Calculated properties

## clean, distorted cubic TaN(100) surface, C atom (bonded to 3 H and O) of intact adsorbed MeOH, surface coverage 0.65 nm⁻²
r²SCAN on r²SCAN+rVV10 geometries results
remark: the thin slab distorts; the surface is metastable, as it has a lower form
Bader atomic charge q(C) in the electronic ground state: 0.42 e
Q_Bader of C (final state, incl. core-hole charge): -0.69 e
extra electrons in the adsorbate's Bader volumes with the core hole relative to the ground state (overestimate of charge transfer): 0.51

## SiO₂ (amorphous, dried, strained and exposed Si, free OH: 1.4/nm²), F atom (bonded to C; one of 3 alike) of intact adsorbed CF3COOH, surface coverage 0.69 nm⁻²
r²SCAN on r²SCAN+rVV10 geometries results
remark: one small patch, and a learned potential made the glass; the surface is metastable, as it has a lower form; at best metastable, as a reacted form is lower
Bader atomic charge q(F) in the electronic ground state: -0.65 e
Q_Bader of F (final state, incl. core-hole charge): 0.08 e
extra electrons in the adsorbate's Bader volumes with the core hole relative to the ground state (overestimate of charge transfer): 0.10
initial-state F 1s CLS range over like atoms (max − min): 0.13 eV

## WSi₂ (I4/mmm), point defect Ge_Si
r²SCAN + defect scattering theory results
remark: not checked against measurements; only the initial slope, as a whole at.% may add far less; may not be converged with the cell's size
isotropic average of the dilute-limit defect resistivity per at.%: 0.146 μΩ cm per at.%
Δρ0,a/c in the dilute limit: 0.117 μΩ cm per at.%
out-of-plane (c-axis) residual resistivity per at.%, dilute limit: 0.204 μΩ cm per at.%

## O vacancy occupied by a single H atom in amorphous In-Ga-Zn-O (In:Ga:Zn = 1:1:2), charge state -1, H bonded to two Ga atoms (1.62 and 1.78 Å), closest O 2.48 Å away from H
r²SCAN results
remark: a learned potential made the glass; this method's wavenumbers just missed their lab check
frequency of the highest harmonic H mode: 1814 cm-1
Bader net charge on hydrogen: -0.46 e

## surface-hydroxylated m-HfO₂(1̄11) (2.3 OH_t and 2.3 OH_br per nm²), intact adsorbed Hf(MeCp)2Me(OMe), surface coverage 0.76 nm⁻²
r²SCAN on r²SCAN+rVV10 geometries results
change in vacuum level on adsorption (after minus before): -0.62 eV

## N adatom on the mixed Ni/Si-terminated NiSi(111) surface, axes b < a < c, the most weakly bound atom of an adsorbed layer of 10.4 N atoms/nm² (8 per cell), with the others left on the surface, most stable site
rev-vdW-DF2 results
lowest of three vibrational eigenfrequencies with only the N atom free to move: 472 cm-1
middle of the three vibrational frequencies of N (host atoms fixed): 582 cm-1
highest of the three vibrational frequencies of N (host atoms fixed): 754 cm-1

## H-terminated Ge(100)-(2×1), one H per surface dimer atom, butanethiol adsorbed, 1.28 nm² surface unit cell
r²SCAN+rVV10 results
remark: not checked against measurements
E_ads of the molecule (negative = bound): -0.39 eV

## gaseous FeI3
ωB97M-V//PBE0-D3(BJ) results
spin multiplicity 2S+1 of the electronic ground state: 6

## Ti on an outer site of S in free-standing monolayer TiS3
r²SCAN+rVV10 results
remark: such values missed their lab check
(1+/2+) thermodynamic transition level above the valence band edge: -0.35 eV
(1+/2+) thermodynamic transition level below the conduction band edge: 0.87 eV
(+2/+1) transition level referenced to vacuum: -5.94 eV
(0/1+) thermodynamic transition level above the valence band edge: 0.26 eV
(0/1+) thermodynamic transition level below the conduction band edge: 0.26 eV
(+1/0) transition level referenced to vacuum: -5.33 eV

## gas-phase ion-pair formation e⁻ + SiCl3(OPh) → SiCl2(OPh)⁺ + Cl⁻ + e⁻
B2GP-PLYP-D3(BJ)//ωB97X-D3(BJ) results
remark: not checked against measurements
Eth (thermochemical, 0 K): 8.44 eV

## amorphous InGaZnO4 (cooled at 3 K/ps), O atom (bonded to 2 In and 1 Ga; 3.20 Å from the defect) at interstitial H (charge -1; as H on metal; nearest metals In at 1.8 Å, Ga at 2.7 Å, Zn at 2.9 Å, Ga at 2.9 Å and In at 2.9 Å)
r²SCAN results
remark: such values missed their lab check; a learned potential made the glass; usually not the lowest form at this charge; includes a lasting rearrangement of the glass
¹⁷O quadrupole coupling C_Q (eQV_zz/h): 5.39 MHz
EFG tensor asymmetry: 0.54

## SiCl₄(ads) on CoSi₂(111) with Si termination
detailed balance with unit sticking on r²SCAN+rVV10//rev-vdW-DF2 results
remark: the same calculation in rev-vdW-DF2 missed its lab check on binding energies
log10 of the desorption rate constant in s⁻¹ at 200 °C: 11.8
log10 of the desorption rate constant in s⁻¹ at 300 °C: 12.4
log10 of the desorption rate constant in s⁻¹ at 400 °C: 12.8

## Sr₂Pd (Pnma), r2SCAN cell and atomic positions, with c > a > b
LAK results
Sharvin conductance per unit area through the (111) plane: 0.173 ×10¹⁵ S/m²

## Ru self-diffusion along the (112̄1)[11̄00] STGB in hcp Ru
RPBE results
remark: the same calculation in r2SCAN missed its lab check
[11̄00] diffusion activation energy, migration plus any defect formation: 2.88 eV
[112̄6̄] diffusion activation energy, migration plus any defect formation: 2.99 eV
minimum activation energy over directions, referenced to bulk diffusion: -2.02 eV

## Hf on W's site beside a vacancy of Se in free-standing monolayer 2H-WSe2
dielectric-dependent range-separated hybrid r²SCAN results
favored charge state with the Fermi energy at the gap centre: -1 e
most positive stable charge state: 1 e
q_min (stable charge states): -2 e

## Mg + Sn system (two neutral atoms in free space), lowest electronic state obtained, classical binary collision, repulsive part of the potential only, energy in the centre-of-mass frame
scalar-relativistic CCSD(T) results
remark: not checked against measurements; less sure, as one determinant describes the pair poorly
cross section for momentum transfer at an energy of 300 eV: 2.27 Å²
cross section for momentum transfer at an energy of 1000 eV: 1.12 Å²
cross section for momentum transfer at an energy of 3000 eV: 0.530 Å²

## amorphous In-Zn oxide (In:Zn = 1:3), Zn atom (bonded to 4 O; 2.66 Å from the defect) at an O vacancy (charge 0; the missing O was bonded to 2 In and 1 Zn; nearest metals Zn at 1.6 Å, In at 1.9 Å, In at 2.3 Å, Zn at 2.7 Å and Zn at 3.1 Å)
HSE06 on r²SCAN geometries results
remark: such values missed their lab check; a learned potential made the glass; it may ionize in a larger cell
⁶⁷Zn quadrupole coupling constant (C_Q): 19.3 MHz

## beta-Si₃N₄, Si_N-V_N, charge -3, spin 1/2, on the N site with 3 Si at a mean 1.74 Å and the N site with 3 Si at a mean 1.74 Å, about C1 symmetry, nucleus: Si with 3 N at 1.85 to 1.90 Å and 1 Si at 2.34 Å, with the most spin
r²SCAN on HSE06 geometries results
remark: the isotropic part lacks core polarization
²⁹Si isotropic hf coupling (Axx + Ayy + Azz)/3: -328 MHz
axial component b of the ²⁹Si hyperfine tensor (A∥ = a + 2b): -18.0 MHz

## freestanding (101)-oriented ZrO₂ thin film 7 cation layers thick, cut from the ferroelectric orthorhombic Pca2_1 phase, polar c axis, bare surfaces
LDA on r²SCAN+rVV10 geometries results
remark: not checked against measurements; it may have no barrier to the lower form; only metastable
vacuum level difference between the polar faces (positive minus negative): -1.30 eV

## InAs, point defect Fᵢ
r²SCAN+rVV10 with HSE06 band edges + a hydrogenic model with r²SCAN's band mass results
remark: a lower state may be missing; spin-orbit coupling matters here, and is left out; this method missed its lab check
(1-/0) thermodynamic transition level above the valence band edge: 0.02 eV
(1-/0) thermodynamic transition level below the conduction band edge: 0.40 eV

## aqueous-phase ligand substitution step [Ru(NH₃)₅(H₂O)]²⁺ + NH₃ ⇄ [Ru(NH₃)₆]²⁺ + H₂O
ωB97M-V/C-PCM//B3LYP-D4 with no outer waters results
remark: the same calculation in ωB97M-V/SMD missed its lab check
decadic logarithm of the complexation constant at 25 °C: 5.7

## dissociation of adsorbed CH₂CHCHC into adsorbed CHCHCHC and H on the Al/Ir-terminated IrAl(110) surface
harmonic transition-state theory on optB88-vdW//rev-vdW-DF2 results
remark: the same calculation in rev-vdW-DF2 missed its lab check on barriers
log10 of the forward rate coefficient in s⁻¹ at 200 °C: 7.4
log10 of the forward rate coefficient in s⁻¹ at 300 °C: 8.5
log10 of the forward rate coefficient in s⁻¹ at 400 °C: 9.2
log10 of the backward rate constant in site⁻¹ s⁻¹ at 300 °C and unit coverages: 6.1

## SiHF₃(ads) on NbSi₂(101̄2) with Si termination
rev-vdW-DF2 results
remark: this method missed its lab check on binding energies; some starts fell apart, so it may be short-lived
harmonic Gibbs free energy of adsorption at 10 Pa and 200 °C: 0.86 eV
harmonic Gibbs free energy of adsorption at 10 Pa and 300 °C: 1.08 eV
harmonic Gibbs free energy of adsorption at 10 Pa and 400 °C: 1.29 eV

## wurtzite Zn₀.₆₇Mg₀.₃₃O(0001) capacitor with short-circuited Al(111) electrodes, 8 cation planes thick, ordered alloy with zigzag chains of the rarer cation, fcc Al strained to fit the film, single domain
PBEsol on r²SCAN+rVV10 geometries results
remark: the same calculation in HSE06 missed its lab check; an electrode reconstructed; an interface reacted; carriers spilled into the film in r2SCAN+rVV10, so barriers and fields reflect a pinned band edge, not the interface
n-type SBH (polarization away from the interface): -0.46 eV
electron Schottky barrier height with polarization pointing toward the interface: -0.51 eV
hole barrier Φh at the interface with negative bound polarization charge: 2.08 eV
p-type Schottky barrier with polarisation pointing towards the interface: 2.13 eV

## clean Mo(110), aniline adsorbed, 1.12 nm² surface unit cell
transition-state theory on optB88-vdW//r²SCAN+rVV10 results
remark: not checked against measurements
Arrhenius activation energy Ea,des for desorption of the intact molecule, T = 250 °C: 2.95 eV
150 °C rate constant for desorption as the intact molecule, as log10(k/s⁻¹): -16.0
250 °C rate constant for desorption as the intact molecule, as log10(k/s⁻¹): -9.2
350 °C rate constant for desorption as the intact molecule, as log10(k/s⁻¹): -4.7
450 °C rate constant for desorption as the intact molecule, as log10(k/s⁻¹): -1.4

## NiCl2(10-14), reaction Ni* + 2 Cl* + CH3COOH(g) → Ni vacancy + NiCl(CH3COO)(g) + HCl(g) at a top Ni atom (originally bonded to 5 Cl), 1.44 nm² cell
rev-vdW-DF2//r²SCAN+rVV10 results
remark: r2SCAN+rVV10 missed its lab check on which materials etch
ΔE_rxn per atom removed (overall reaction): 3.08 eV

## Si, vanadium interstitial, charge +1, spin 2, about D2d symmetry, nucleus: V with 10 Si at 2.47 to 2.75 Å, part of the defect and with the most spin
r²SCAN on HSE06 geometries results
remark: the ground state is unsure
∫(ρ↑ − ρ↓) dV over the atom's Voronoi cell: 2.543 electrons

## the aqueous oxidation of the Si-Si bond of SiH(OH)-Si on an edge of a ten-atom cage cut from silicon and capped with H, as on a (100) face (a cluster model of silicon) by peracetic acid, 3 further explicit waters, etchant at 1 mol/L, multistep oxidation
B3LYP-D4/C-PCM results
remark: this method missed its lab check; a lower path may exist
Gibbs free energy at 25 °C of the upper point relative to the lower point (points taken from the ωB97M-V barrier): 66.8 kJ/mol

## the reaction BHCl2* → BHCl* + Cl* on W(110)
rev-vdW-DF2 results
remark: not checked against measurements
ΔEr (each adsorbed species calculated separately): -0.88 eV

## bare TiN(100) versus amorphous Si3N4 with 4.3 NH2 and 4.3 NH per nm², initial uptake of bis(ethylcyclopentadienyl)ruthenium after the inhibitor N,N-dimethylaniline (100 Pa; a full layer wherever it stays), precursor at 10 Pa
transition-state theory on optB88-vdW//r²SCAN+rVV10 (no better than guessing on published processes) results
remark: r2SCAN+rVV10 missed its lab check on sticking probabilities; first steps on ideal surfaces, not a film's selectivity; one patch of a glass that a learned potential made; the limits are for a further step that takes 1 s or no time; the slab has a lower form; this approach missed its lab check on selectivity
lower bound on log10 of the TiN(100):Si₃N₄ uptake-rate ratio at 150 °C: 14.2
lower bound on log10 of the TiN(100):Si₃N₄ uptake-rate ratio at 250 °C: 11.6
lower bound on log10 of the TiN(100):Si₃N₄ uptake-rate ratio at 350 °C: 9.8
upper limit of the base-10 logarithm of the uptake rate on TiN(100) relative to Si₃N₄ at 150 °C: 17.1
upper limit of the base-10 logarithm of the uptake rate on TiN(100) relative to Si₃N₄ at 250 °C: 13.9
upper limit of the base-10 logarithm of the uptake rate on TiN(100) relative to Si₃N₄ at 350 °C: 11.8

## bare (0001) surface of α-Al₂O₃, Cl atom (bonded to Si, and to Al of the surface) of intact adsorbed SiMe3Cl, surface coverage 0.73 nm⁻²
HSE06 ΔSCF on r²SCAN+rVV10 geometries results
remark: not checked against measurements; at best metastable, as a reacted form is lower
Cl 2p3/2 binding energy shift relative to Cl bonded to Si in gas-phase trimethylchlorosilane: 0.66 eV

## C (Fd-3m), Ge on C's site next to a vacancy of C, net spin 2 μB at charge 0 and 1 μB at charge -1
DD-r²SCAN results
remark: such values missed their lab check
vertical PL energy, conduction band electron captured by the defect at q = 0: 3.47 eV
E_abs for electron photoemission to the conduction band from q = -1 (vertical): 3.60 eV
Eem for hole capture at q = -1 (vertical, if radiative): 1.99 eV
vertical valence-band-to-defect transition energy, initial charge 0: 2.11 eV